First-principles data

4H-silicon carbide, Ti_Si-Be_Si complex, 4H polytype, charge 0, spin 1, on the hexagonal site of Si and the quasi-cubic site of Si, about Cs symmetry, nucleus: Ti with 4 C at 1.99 to 2.06 Å, part of the defect, 4.33 Å from the atom with the most spin by DD-PBE0 on HSE06 geometries (remark: transition-metal guests' couplings missed their lab check; the orbital term is left out, and may be large) -> A_dip(⁴⁷Ti) (A∥ = A_iso + 2A_dip) -1.89 MHz
monoclinic HfO2 (P21/c), Si on Hf's site next to Ti on Hf's site, charge -1, spin 1/2, about C1 symmetry, nucleus: Ti with 7 O at 2.01 to 2.33 Å and 1 Si at 2.83 Å, part of the defect and with the most spin by HSE (remark: transition-metal guests' couplings missed their lab check; the orbital term is left out, and may be large) -> A_dip(⁴⁷Ti) (A∥ = A_iso + 2A_dip) 16.4 MHz